Computed values

Within PBEsol, Au2ZnSiSe2S2 [C2] (on the lattice of Ag2ZnSiSe2S2) (remark: doubtful) is found to have a mean high-frequency relative permittivity of 9.784 and a polarization-averaged long-wavelength refractive index of 3.128.
Within PBEsol, Sb6O8S [R-3] is found to have a mean high-frequency relative permittivity of 7.458 and a polarization-averaged long-wavelength refractive index of 2.731.
RbHI2 [I4/mcm] was studied in PBEsol, where its mean high-frequency relative permittivity equals 3.496, its polarization-averaged long-wavelength refractive index equals 1.870 and its birefringence (n_e − n_o) equals -0.284.
As measured, unstrained In2O3 (Ia-3) has an electronic permittivity of 4.08 (single crystal). As measured, unstrained In2O3 (cubic, Tl2O3 type, Ia-3) has a refractive index of 2.08 (at 589.3 nm). In2O3 [Pbcn] (+4.5% biaxial strain in the (001) plane) was studied in r2SCAN+D3(BJ)-ATM (remark: doubtful), where its mean high-frequency relative permittivity equals 5.002 and its polarization-averaged long-wavelength refractive index equals 2.236.
Within LDA, KRbRuS2Cl4 [I-4m2] (remark: doubtful) is found to have a mean high-frequency relative permittivity of 7.636 and a polarization-averaged long-wavelength refractive index of 2.763.
Hg2SiSe4 [I-4] was studied in r²SCAN (remark: doubtful), where its mean high-frequency relative permittivity equals 8.408 and its polarization-averaged long-wavelength refractive index equals 2.900.
Measurements on unstrained Si3N4 (phase not stated) find an electronic permittivity of 4. Measurements on unstrained Si3N4 (α, P31c) find a refractive index of 2.1 (single crystal). Within r2SCAN+D3(BJ), α-silicon nitride (+3% biaxial strain in the (11-20) plane) is found to have a mean high-frequency relative permittivity of 4.089 and a polarization-averaged long-wavelength refractive index of 2.022.
Within PBEsol, NaRb5SOTe [P4mm] (remark: doubtful) is found to have a mean high-frequency relative permittivity of 3.284 and a polarization-averaged long-wavelength refractive index of 1.812.
Within PBEsol, strontium hexafluorozirconate [Fm-3m] is found to have a mean high-frequency relative permittivity of 1.924, a polarization-averaged long-wavelength refractive index of 1.387 and a birefringence (n_e − n_o) of 0.000.
AlZn2CuTe4 [I-42m] was studied in PBEsol (remark: doubtful), where its mean high-frequency relative permittivity equals 9.622 and its polarization-averaged long-wavelength refractive index equals 3.102.
Within PBEsol, Cu3InY2O6 [C2/m] is found to have a mean high-frequency relative permittivity of 5.241 and a polarization-averaged long-wavelength refractive index of 2.289.
Within PBEsol+U, aluminium niobate [P2/c] is found to have a mean high-frequency relative permittivity of 5.140 and a polarization-averaged long-wavelength refractive index of 2.267.
Within r2SCAN+D3(BJ), KCsP2O4 [C2] is found to have a mean high-frequency relative permittivity of 2.984 and a polarization-averaged long-wavelength refractive index of 1.728.
Within r²SCAN, Tl2ZrCl4IBr [Cm] is found to have a mean high-frequency relative permittivity of 3.967 and a polarization-averaged long-wavelength refractive index of 1.992.
BiLiSSe [R3m] was studied in PBEsol (remark: doubtful), where its mean high-frequency relative permittivity equals 11.35 and its polarization-averaged long-wavelength refractive index equals 3.369.
Cd2Mg2S3Se [Cm] was studied in r²SCAN, where its mean high-frequency relative permittivity equals 4.639 and its polarization-averaged long-wavelength refractive index equals 2.154.
NaKGe2H6 [Pm] was studied in r2SCAN+D3(BJ)-ATM, where its mean high-frequency relative permittivity equals 3.903 and its polarization-averaged long-wavelength refractive index equals 1.976.
Within HLE16, Ca4H6BrCl [C2/m] (+0.75% biaxial strain in the (010) plane) is found to have a mean high-frequency relative permittivity of 4.135 and a polarization-averaged long-wavelength refractive index of 2.033.
strontium orthogermanate [Fddd] was studied in r2SCAN+D3(BJ)-ATM, where its mean high-frequency relative permittivity equals 3.058 and its polarization-averaged long-wavelength refractive index equals 1.749.
Within PBEsol, Hf2PbSrS6 [Imm2] (remark: doubtful) is found to have a mean high-frequency relative permittivity of 10.39 and a polarization-averaged long-wavelength refractive index of 3.223.
Within PBEsol, SrPbAlTaO6 [F-43m] is found to have a mean high-frequency relative permittivity of 5.486, an average lattice thermal conductivity at 300 K of 3.929 W/mK, an average lattice thermal conductivity of the isotopically pure crystal at 300 K of 3.933 W/mK, a polarization-averaged long-wavelength refractive index of 2.342 and a birefringence (n_e − n_o) of 0.000.
Within PBEsol, GaBiSSe3 [P1] (remark: doubtful) is found to have a mean high-frequency relative permittivity of 8.608 and a polarization-averaged long-wavelength refractive index of 2.934.
Within r2SCAN+D4, ZnLiRbS2 [C2/c] (+4.5% biaxial strain in the (100) plane) is found to have a mean high-frequency relative permittivity of 4.001 and a polarization-averaged long-wavelength refractive index of 2.000.
SnYRbBr6 [P312] (on the lattice of RbScSnBr6) was studied in r²SCAN, where its mean high-frequency relative permittivity equals 3.279, its polarization-averaged long-wavelength refractive index equals 1.811 and its birefringence (n_e − n_o) equals -0.172.
Within r²SCAN, ZrCaGeO5 [P-1] is found to have a mean high-frequency relative permittivity of 3.638 and a polarization-averaged long-wavelength refractive index of 1.907.
ScGa2AsS3 [Cm] was studied in r²SCAN (remark: doubtful), where its mean high-frequency relative permittivity equals 6.242 and its polarization-averaged long-wavelength refractive index equals 2.498.
Cd2RbCsP2 [P4mm] was studied in PBEsol (remark: doubtful), where its mean high-frequency relative permittivity equals 8.971 and its polarization-averaged long-wavelength refractive index equals 2.995.
yttrium fluoroselenide [C2/m] was studied in PBEsol, where its mean high-frequency relative permittivity equals 5.801 and its polarization-averaged long-wavelength refractive index equals 2.409.
BaLa2Se4 [Fd-3m] was studied in r2SCAN+D3(BJ), where its mean high-frequency relative permittivity equals 4.863, its polarization-averaged long-wavelength refractive index equals 2.205 and its birefringence (n_e − n_o) equals 0.000.
InRbGeBr6 [P312] was studied in LDA, where its mean high-frequency relative permittivity equals 3.658 and its polarization-averaged long-wavelength refractive index equals 1.913.
Within r2SCAN+D3(BJ)-ATM, Hf2NaN3 [P-3m1] is found to have a mean high-frequency relative permittivity of 6.777, a polarization-averaged long-wavelength refractive index of 2.603 and a birefringence (n_e − n_o) of -0.687.
When unstrained SiO2 (amorphous) is measured, the electronic permittivity is 2.13 and the refractive index is 1.458 (fibre core). silicon dioxide [C2221] (+4.5% uniaxial strain along [001]) was studied in PBEsol, where its mean high-frequency relative permittivity equals 2.183 and its polarization-averaged long-wavelength refractive index equals 1.477.